Computed values

crystal, space group, functional, result
FePaAsO5, C2/c, r²SCAN+U, effective mass of holes at 9° to the bc-plane normal 2.9 m0; valence-band hole effective mass at an angle of 9° to c 20 m0; mh* along b 26 m0
monoclinic F7 Mo1 Tl4, C2/m, r²SCAN+U, hole effective mass along the a axis 8.1 m0